Calculated properties

Q: What does rev-vdW-DF2 give for gaseous SnC3ClH7O, the monomer of Sn2(OiPr)2Cl2 (from the solid, SG P21/c, 2 formula units in the primitive cell)?
A: The lowest harmonic wavenumber is 13 cm-1.